{"formula": "a free-standing (110) film of 8 cation layers cut from tetragonal (P42/nmc) HfO2", "case": "indexed on a 3.6 × 3.6 × 5.2 Å cell, bare", "xc": "HSE06 on r2SCAN+rVV10 geometries", "remark": "not checked against measurements; it may have no barrier to the lower form; only metastable", "absolute difference in E_vac between the top and bottom surfaces [eV]": 0.08}
{"formula": "MgF₂(110)", "case": "ligand transfer F* + GaCl3 → Cl* + GaFCl2, which hands Cl to a top Mg atom (originally bonded to 5 F), simulation cell with a 1.58 nm² cross-section parallel to the surface", "xc": "r2SCAN+rVV10", "remark": "this method missed its lab check on barriers; no saddle was found; the ligand ends on another atom", "activation energy from the adsorbed state [eV]": 2.54}
{"formula": "gaseous Ru(CO)2(tBu-dad)", "case": "name: dicarbonyl(1,4-di-tert-butyl-1,4-diazabutadiene)ruthenium", "xc": "G0W0@ωB97X-D3(BJ)//ωB97X-D3(BJ)", "remark": "not checked against measurements; a ground state's spin is unsure", "BE of occupied level 7 (levels counted from the highest, degeneracies grouped) [eV]": 10.2, "BE of occupied level 8 (levels counted from the highest, degeneracies grouped) [eV]": 10.5, "BE of occupied level 9 (levels counted from the highest, degeneracies grouped) [eV]": 10.7, "BE of occupied level 10 (levels counted from the highest, degeneracies grouped) [eV]": 11.5, "BE of occupied level 11 (levels counted from the highest, degeneracies grouped) [eV]": 11.8, "BE of occupied level 12 (levels counted from the highest, degeneracies grouped) [eV]": 11.9}
{"formula": "2H-AlN", "case": "complex of substitutional Zr on the Al site and an Al-site vacancy, charge +1, spin 3/2, about Cs symmetry, nucleus: Zr with 5 N at 1.96 to 2.93 Å, part of the defect, 4.45 Å from the atom with the most spin", "xc": "PBEsol on HSE06 geometries", "remark": "the ground state is unsure; the isotropic part is numerically unsure by about 3 MHz; the isotropic part lacks core polarization", "isotropic ⁹¹Zr HFCC [MHz]": 1.83}
{"formula": "Ti-doped orthorhombic Pbcn Hf₀.₅Zr₀.₅O₂ with 12.5% of cation sites doped", "case": "epitaxially strained to the (001) plane of the polar phase at -2% biaxial strain, in its own lowest-energy orientation, single Hf₁₄Zr₁₄Ti₄O₆₄ SQS", "xc": "r2SCAN+rVV10", "O effective coordination number": 2.8, "mean bond length of oxygen atoms [Å]": 2.062}
{"formula": "a single W adatom on Al(111) under 3% of biaxial compression", "xc": "transition-state theory on RPBE", "remark": "not checked against measurements; the adatom is metastable, as it's lower once it enters or rearranges the surface; the prefactor is assumed, and may be tenfold off", "Γ_hop per path in the easiest direction at 25 °C [s⁻¹]": 14000, "Γ_hop per path in the easiest direction at 100 °C [s⁻¹]": 980000, "Γ_hop per path in the easiest direction at 250 °C [s⁻¹]": 1.3e+08, "Γ_hop per path in the easiest direction at 400 °C [s⁻¹]": 2.1e+09}
{"formula": "HfZrO4", "sg": "Pc", "case": "Ga on Hf's site next to Y on Zr's site, polar orthorhombic phase, Hf and Zr in alternate (001) planes, charge -1, spin 1/2, about C1 symmetry, nucleus: Ga with 6 O at 1.98 to 2.06 Å, part of the defect, 2.0 Å from the atom with the most spin", "xc": "PBEsol on HSE06 geometries", "remark": "this charge is never the stable one; the isotropic part lacks core polarization", "isotropic hf interaction constant a of ⁶⁹Ga [MHz]": -76.0, "Ga-69 dipolar hyperfine constant A_dip (A∥ = A_iso + 2A_dip) [MHz]": 0.65}
{"formula": "gaseous PdCp2", "case": "name: bis(cyclopentadienyl)palladium", "xc": "r2SCAN-D4//ωB97X-D3(BJ)", "remark": "not checked against measurements; a ground state's spin is unsure; a structure keeps a stray imaginary mode", "adiabatic ionization energy [eV]": 5.87}
{"formula": "T-phase (P4mm) BaTiO₃ (001) layer between two grounded Pt (001) contacts", "case": "17 cation planes thick, ending in BaO, fcc Pt strained to fit the film, abrupt single-domain model, with Pb in place of all the outermost cations at its top interface, at the bottom electrode", "xc": "LDA on r2SCAN+rVV10 geometries", "remark": "the same calculation in r2SCAN+rVV10 missed its lab check; includes any change in the interface's bonding", "electron barrier change ΔΦn upon polarization switching (away from the electrode minus toward it) [eV]": -0.38}
{"formula": "zinc-blende ZnSe", "sg": "F-43m", "case": "Au on Zn's site, net spin 2 μB at charge +1 and 1 μB at charge 0", "xc": "hybrid DFT (HSE06)", "remark": "such energies were too low in their lab check", "vertical transition energy for radiative electron capture, initial charge state +1 [eV]": 2.12, "vertical absorption energy for exciting a valence band electron to the defect at charge +1 [eV]": 0.30}
{"formula": "non-crystalline In–Ga–Zn oxide with [In]:[Ga]:[Zn] = 5:1:6", "case": "O atom (bonded to 1 In and 4 Zn; to 2 In and 2 Zn without the defect; 3.71 Å from the defect) at interstitial H (charge -1; as a hydroxyl; nearest metals Zn at 2.2 Å, Zn at 2.4 Å, In at 2.5 Å, Zn at 2.7 Å and In at 2.7 Å)", "xc": "DFT (r2SCAN)", "remark": "such values missed their lab check; a learned potential made the glass; it may ionize in a larger cell; metals trap two of the electrons, and in HSE06 such forms are almost never as stable as charge +1", "C_Q(¹⁷O) [MHz]": 3.31, "asymmetry ηQ of the quadrupole coupling tensor": 0.50}
{"formula": "non-crystalline In–Ga–Zn oxide with [In]:[Ga]:[Zn] = 2:1:1", "case": "In atom (bonded to 6 O; 3.87 Å from the defect) at two interstitial H from a split H2 (charge 0; as one H on metal and a hydroxyl; the metals nearest to either H are In at 1.7 Å, Zn at 2.5 Å, Ga at 2.6 Å, In at 2.6 Å and Ga at 3.0 Å)", "xc": "DFT (r2SCAN)", "remark": "such values missed their lab check, which had only other elements; a learned potential made the glass; the structure isn't a minimum in HSE06", "¹¹⁵In nuclear quadrupole coupling constant (C_Q) [MHz]": 157, "asymmetry ηQ of the quadrupole coupling tensor": 0.56}